First-principles data

| compound | space group | system | theory | calculated band gap [eV] | expt. |
|---|---|---|---|---|---|
| zincblende ZnSe | - | - | GW (G₀W₀@PBE) | 2.37 | band gap = 2.6 eV (0 K) |
| rocksalt NaCl | - | +2% uniaxial strain along [001], other dimensions held | LDA | 4.89 | unstrained NaCl (Fm-3m): band gap = 8.6 eV (298 K) |
| monoclinic Ge4SSe2Te | #6 | +1.5% uniaxial strain along [100] | GW (G₀W₀@PBE) | 0.97 | - |
| PdNb2Te6 | - | sheet | r²SCAN | 0.00 | - |